Calculated properties

beta-silicon nitride, interstitial H next to the N vacancy, N site with Si coordination number 3 and average bond distance 1.73 Å, supercell moment 0 μB for charge 0, 1 μB for charge -1, metastable atomic arrangement for charge -1
functional: r²SCAN
remark: one charge is never the lowest (negative U); such barriers missed their lab check, and real ones can be far lower
Marcus barrier for electron capture in charge state 0: 0.00 eV

transition state in the aqueous cleavage of the Ge-H bond of GeH2(GeH3)-H (a cluster model of germanium) by acid hydrolysis with H3O⁺, 3 further explicit waters, etchant at 1 mol/L, direct path with no adduct; at this point: Ge-O forms, Ge-H breaks and 2 H transfers
functional: B3LYP-D4/C-PCM
d(Ge–H) for the bond to the leaving group: 1.795 Å
unsigned wavenumber of the imaginary mode: 767 cm^-1
incipient Ge–O bond length: 2.326 Å
∠(forming bond, bond to LG): 174 degrees

2H-stacked WSe2 (P63/mmc) in which manganese substitutes for 4.17% of the tungsten atoms (impurity density 6.7×10²⁰ cm⁻³), bulk layered, fixed cell of the undoped crystal (r2SCAN+rVV10), periodic neutral dopants, C2v site, SOC excluded
functional: r²SCAN on r²SCAN+rVV10 geometries
remark: not checked against measurements; another form is close in energy, and other methods may prefer it; the valence band edge is ill-defined
calculated band center of the majority-spin Mn d states within the gap relative to E_VBM: 0.91 eV
calculated bottom of the Mn d level in the majority-spin channel within the bandgap, relative to the valence band maximum: 0.75 eV
calculated highest energy of the majority-spin Mn d-like gap state above the top of the valence band: 1.03 eV
occupation of the in-gap Mn d level in the majority-spin channel: 0.0 %
Mn weight of the majority-spin Mn d level in the band gap: 42 %

H-Ge(100) surface (2×1, 1 H on each dimer atom), etch step (*Ge)GeI3 → *GeI + GeI2(g) (GeI2 leaving; once the site has reacted with 2 HI), 1.28 nm² slab model
functional: rev-vdW-DF2//r²SCAN+rVV10
remark: r2SCAN+rVV10 missed its lab check on barriers
Ea: 0.41 eV
effective activation energy Ea,eff (largest rise from any state to any subsequent state, desorption included): 0.86 eV

aqueous-phase Ge(OGeH3)(GeH3)2-GeH3, prior to attack on the bond marked by the dash
functional: B3LYP-D4/C-PCM
Ge–Ge_LG distance (LG: leaving group): 2.450 Å

substitution step from [Mo(OH)4(H2O)2] + H3PO4 to [MoO(HPO4)(H2O)4] + H2O in water, ligand, in any protonation state: phosphate
functional: ωB97M-V/SMD//B3LYP-D4 with no outer waters
remark: not checked against measurements, and ωB97M-V/SMD's mean absolute error on binding constants is 9.3 log units
logarithm of the equilibrium constant (log_10 K) at 25 °C: 9.2
ΔG°_rxn(25 °C): -52.4 kJ mol⁻¹

4H-silicon carbide, Ti replacing Si next to N replacing C, 4H polytype, charge 0, spin 1/2, on the hexagonal site of C and the quasi-cubic site of Si, about Cs symmetry, nucleus: Si with 4 C at 1.85 to 1.91 Å, 3.22 Å from the atom with the most spin
functional: DD-PBE0 on HSE06 geometries
net spin within the atom's Voronoi cell: 0.013 electrons

nonpolar orthorhombic Pbcn HfO2 co-doped with 6.25% Gd on the cation sublattice and 3.12% F on the anion sublattice, fully relaxed Hf30Gd2O62F2 supercell, one special quasi-random structure
functional: r²SCAN+rVV10
V/N_cation: 36.70 Å³